{"formula": "LaIrRhSnP", "sg": "P4/nmm", "case": "(100) surface, 6.2 Å film", "xc": "vdW-DF2", "density of states within about 0.2 eV of the Fermi level [states/eV per atom]": 0.657}
{"formula": "Rh2Pt(101) surface", "sg": "I4/mmm", "case": "10.5 Å thin film", "xc": "r2SCAN", "density of states within about 0.2 eV of the Fermi level [states/eV per atom]": 1.513}
{"formula": "Y3PtIn3Sn2", "case": "(10-10)-oriented film, roughly 13 angstroms thick, using the ordered phase's crystallographic axes, outermost tin atoms replaced by lead", "xc": "HSE06", "density of states within about 0.2 eV of the Fermi level [states/eV per atom]": 0.256}
{"formula": "Pt4ZnAl3", "sg": "I4/mmm", "xc": "HSE06", "density of states within about 0.2 eV of the Fermi level [states/eV per atom]": 0.255}
{"formula": "BaSrIn", "sg": "F-43m", "xc": "r2SCAN+SOC", "density of states within about 0.2 eV of the Fermi level [states/eV per atom]": 1.363, "mean Fermi velocity [10⁵ m/s]": 2.022}
{"formula": "Ta2NbW2Mo4", "sg": "C2/m", "xc": "PBEsol", "density of states within about 0.2 eV of the Fermi level [states/eV per atom]": 0.439}
{"formula": "MgRuIrSn", "sg": "F-43m", "xc": "r2SCAN", "density of states within about 0.2 eV of the Fermi level [states/eV per atom]": 0.307, "mean Fermi velocity [10⁵ m/s]": 8.084}
{"formula": "CrMnIrSi", "case": "(110)-oriented film, approx. thickness 8 Å, Ti instead of the outermost Cr", "xc": "r2SCAN", "remark": "doubtful", "density of states within about 0.2 eV of the Fermi level [states/eV per atom]": 0.416, "spin polarisation near the Fermi level [%]": 17.50, "largest spin moment on one atom [μB]": 3.659}
{"formula": "W2CoPt(100) surface", "sg": "I4/mmm", "case": "7.5 Å thin film", "xc": "r2SCAN", "density of states within about 0.2 eV of the Fermi level [states/eV per atom]": 0.820}
{"formula": "PtAu5Ag4", "sg": "P4/mmm", "xc": "LDA", "density of states within about 0.2 eV of the Fermi level [states/eV per atom]": 0.302}
{"formula": "Au5Zn4Ge", "sg": "P4/mmm", "xc": "HSE06", "density of states within about 0.2 eV of the Fermi level [states/eV per atom]": 0.205}
{"formula": "NiSi", "case": "(001)-oriented film, ca. 8 Å thick", "xc": "PBEsol", "density of states within about 0.2 eV of the Fermi level [states/eV per atom]": 0.452}
{"formula": "CaMg4La5", "sg": "P4/mmm", "xc": "r2SCAN+SOC", "density of states within about 0.2 eV of the Fermi level [states/eV per atom]": 1.050}
{"formula": "Y2Ni2Cu3", "sg": "C2/m", "xc": "BEEF-vdW", "density of states within about 0.2 eV of the Fermi level [states/eV per atom]": 0.578}
{"formula": "La2Ni2Ga(010) surface", "sg": "C2/c", "case": "11.0 Å thin film", "xc": "r2SCAN+rVV10", "density of states within about 0.2 eV of the Fermi level [states/eV per atom]": 0.761}
{"formula": "FeCo5", "sg": "P-3m1", "xc": "PBEsol", "density of states within about 0.2 eV of the Fermi level [states/eV per atom]": 1.244, "spin polarisation near the Fermi level [%]": -76.77, "largest spin moment on one atom [μB]": 2.632}
{"formula": "HoPd2Si2", "sg": "I4/mmm", "xc": "PBEsol", "remark": "doubtful", "density of states within about 0.2 eV of the Fermi level [states/eV per atom]": 3.807, "spin polarisation near the Fermi level [%]": -85.29}
{"formula": "Rh4PdAl5(110) surface", "sg": "P4/mmm", "case": "4.2 Å thin film", "xc": "HSE06", "density of states within about 0.2 eV of the Fermi level [states/eV per atom]": 0.402}
{"formula": "LaPdMnGe2", "sg": "I-4m2", "xc": "HSE06", "density of states within about 0.2 eV of the Fermi level [states/eV per atom]": 0.239, "spin polarisation near the Fermi level [%]": 20.57, "largest spin moment on one atom [μB]": 4.139}
{"formula": "TmCo2B2C(100) surface", "sg": "I4/mmm", "case": "6.9 Å thin film", "xc": "PBEsol", "density of states within about 0.2 eV of the Fermi level [states/eV per atom]": 1.810, "spin polarisation near the Fermi level [%]": -77.87, "largest spin moment on one atom [μB]": 1.512}
{"formula": "CrNi5", "sg": "P-62m", "case": "(10-10) surface, 3.7 Å film", "xc": "HISS", "density of states within about 0.2 eV of the Fermi level [states/eV per atom]": 0.195, "spin polarisation near the Fermi level [%]": 24.43, "largest spin moment on one atom [μB]": 3.571}
{"formula": "Pd2CuIn", "sg": "I4/mmm", "xc": "optB88-vdW", "density of states within about 0.2 eV of the Fermi level [states/eV per atom]": 0.246, "mean Fermi velocity [10⁵ m/s]": 10.25}
{"formula": "Sc2Zr2N3", "case": "(001) film, about 11 Å thick (on the ordered crystal's own axes), with Ti for the outermost Zr", "xc": "HSE06", "density of states within about 0.2 eV of the Fermi level [states/eV per atom]": 0.285, "spin polarisation near the Fermi level [%]": 24.06, "largest spin moment on one atom [μB]": 0.646}
{"formula": "NpAsTe(100) surface", "sg": "P4/nmm", "case": "8.1 Å thin film", "xc": "PBEsol", "density of states within about 0.2 eV of the Fermi level [states/eV per atom]": 2.678, "spin polarisation near the Fermi level [%]": 89.92, "largest spin moment on one atom [μB]": 3.617}